K₂Pd₃Te₄(001) surface [#69], 13.5 Å thick film
functional: revTPSS
electron affinity (EA): 3.04 eV

ScZrS(100) surface [#129], 7.2 Å thick film
functional: r2SCAN+SOC
DOS within ~0.2 eV of E_F: 1.063 states/eV per atom

Zr6NbMoC8 [C2/m]
functional: optB88-vdW
DOS within ~0.4 eV of E_F: 0.264 states/eV per atom

Ti₂Co₂NiSi₄(11-20) surface [#164], 5.7 Å thick film
functional: LDA
E_vac − E_F: 4.24 eV

orthorhombic perovskite sodium iron trifluoride(100) surface, 8.5 Å thick film
functional: HSE06
computed bandgap energy: 3.23 eV

Sr₂Sc₂Bi₂S(100) surface [#139], 12.2 Å thick film
functional: r²SCAN
E_vac − E_F: 2.92 eV

germanium disulphide [#43], substitutional Fe impurity at the Ge site (site 1 of 2), 1-in-12 replacement
functional: HSE06
cell length a: 10.63 Å
b: 22.86 Å
length of lattice vector c: 8.643 Å
⟨d⟩ from the doped site to its 4 NNs: 2.251 Å
relative change in volume per atom: 1.074 %

Fe₃Pt₄PdNi₄ [#6]
functional: PBEsol+DMFT
maximum long-time d-shell magnetic moment in the paramagnetic phase: 2.823 μB
largest instantaneous d-electron local moment: 2.977 μB